| Formula | Symmetry | Method | net spin moment [μB/atom] |
|---|---|---|---|
| CdIn2Ni9 | P-3m1 | DFT-LDA | 0.21 |
| NiRh4 | C2/m | DFT (PBEsol) | 0.13 |